[RPBE//r2SCAN+rVV10] non-crystalline SiO2 bearing 4.1 surface OH groups per nm², reaction O-H* + SiMe2Cl2 → O-SiMe2Cl* + HCl (first ligand exchange), 1.45 nm² cell (remark: not checked against measurements; one patch of a glass that a learned potential made): adsorption energy before reaction (negative if bound) = 0.11 eV, reaction energy (from the separated reactants to the separated products) = 0.08 eV, reaction energy (from the separated reactants to the separated products, at the best site found) = -0.03 eV, reaction energy (from the separated reactants to the adsorbed products, before desorption) = 0.09 eV, desorption energy of the gaseous product = -0.01 eV
[HSE06-D3(BJ)//r2SCAN+rVV10 with a CCSD(T) cluster correction] hydrogen-passivated germanium (001) surface with 2×1 periodicity, reaction GeH3(g) + H* → GeH4(g) (abstraction by a radical) at a surface Ge atom, 2.56 nm² cell (remark: not checked against measurements): adsorption energy before reaction (negative if bound) = -0.22 eV, reaction energy (from the separated reactants to the separated products) = -0.57 eV, reaction energy (from the separated reactants to the adsorbed products, before desorption) = -0.87 eV, desorption energy of the gaseous product = 0.31 eV
[RPBE//r2SCAN+rVV10] Si(100)(2×1) with two F atoms per dimer (one on each Si), etch step (*Si)2(*SiF)SiF + NF3(g) → (*Si)(*SiF)SiF2 + *Si(NF2) (NF3 breaking the Si-Si back bond), 1.18 nm² cell (remark: not checked against measurements): adsorption energy before reaction (negative if bound) = 0.26 eV, reaction energy (from the separated reactants to the product, at the best site found) = -0.99 eV